Computed values

L12 GaFe3, zinc incorporated on the gallium sublattice, 25% Zn-doped
functional: DFT-LDA
density of states within about 0.4 eV of the Fermi energy: 0.826 states/eV per atom
spin polarization near the Fermi level: -12.31 %
net spin magnetic moment per cell: 26.3 Bohr magnetons
maximum site-projected spin moment: 2.163 Bohr magnetons

Al5GaN3As3 (space group P3m1, No. 156)
functional: r2SCAN meta-GGA
density of states within about 0.4 eV of the Fermi energy: 0.059 states/eV per atom

CrB-type NiB, neutral missing boron atom, 24 atoms per supercell
functional: DFT (PBEsol)
density of states within about 0.4 eV of the Fermi energy: 0.350 states/eV per atom

Al6NbTi (space group C2/m, No. 12), gallium incorporated on the aluminum sublattice (next to 8 Al, 1 Nb and 3 Ti), 1 of 18 replaced
functional: PW91
density of states within about 0.4 eV of the Fermi energy: 0.324 states/eV per atom

MnP-type PdSi, antimony incorporated on the silicon sublattice, 1 of 16 replaced
functional: DFT-LDA
density of states within about 0.4 eV of the Fermi energy: 0.302 states/eV per atom

Hf2CrCN2 (space group P3m1, No. 156), lead incorporated on the hafnium sublattice (next to 3 C and 3 N), 12.5% Pb-doped
functional: DFT (PBEsol)
density of states within about 0.4 eV of the Fermi energy: 0.302 states/eV per atom
spin polarization near the Fermi level: 0.98 %
net spin magnetic moment per cell: 9.005 Bohr magnetons
maximum site-projected spin moment: 1.976 Bohr magnetons

In9Ni2K (space group P6/mmm, No. 191)
functional: DFT (PBEsol)
density of states within about 0.4 eV of the Fermi energy: 0.342 states/eV per atom

Sn2HfCdAu2 (space group R3m, No. 160), phosphorus incorporated on the tin sublattice (10-fold site), 1 of 8 replaced
functional: DFT (PBE)
density of states within about 0.4 eV of the Fermi energy: 0.283 states/eV per atom

MoTaSe4 (space group P-3m1, No. 164), bismuth incorporated on the selenium sublattice (site 1 of 4), 4.17% Bi-doped
functional: rev-vdW-DF2
remark: doubtful: the average over energy may be far from the value at the Fermi level itself, and can even change the other way
density of states within about 0.4 eV of the Fermi energy: 0.373 states/eV per atom

Si4Ge3C (space group P-43m, No. 215)
functional: DFT (PBEsol)
density of states within about 0.4 eV of the Fermi energy: 0.108 states/eV per atom
alloy formation enthalpy from the F-43m parent compounds SiC and SiGe: 258.3 meV per atom

LuLaB8 (space group Pmc21)
functional: DFT (PBE)
density of states within about 0.4 eV of the Fermi energy: 0.121 states/eV per atom

Fe4Pt3Pd (space group Cmmm)
functional: DFT (PBE)
density of states within about 0.4 eV of the Fermi energy: 0.764 states/eV per atom
spin polarization near the Fermi level: -46.18 %
maximum site-projected spin moment: 2.945 Bohr magnetons

TiHfGe2Si2 (space group F222, No. 22), neutral carbon at an interstitial site, 36 atoms per supercell
functional: r2SCAN+SOC
density of states within about 0.4 eV of the Fermi energy: 0.323 states/eV per atom

C15 Zn2Hf, neutral missing hafnium atom, 24 atoms per supercell
functional: DFT (PBE)
remark: doubtful
density of states within about 0.4 eV of the Fermi energy: 0.706 states/eV per atom

Mo3PtSe8 (space group Pmm2, No. 25)
functional: rVV10
density of states within about 0.4 eV of the Fermi energy: 0.367 states/eV per atom

Zr2CN (space group R-3m)
functional: DFT (PBE)
density of states within about 0.4 eV of the Fermi energy: 0.273 states/eV per atom